Q: What does MACE-MPA-0 (machine-learned potential) give for PbTi$_2$O$_5$ (C2, monoclinic) (using the BaTi$_2$O$_5$ cell parameters)?
A: The lowest zone-centre optic mode frequency (negative when imaginary) is -34.33 cm-1.

Task: estimate the PET-OMAD-S+D3(BJ) (machine-learned potential) result for Ag2AlGaO4 (P-3m1) (1 + 1 superlattice).
Answer: volume 11.2 Å3/atom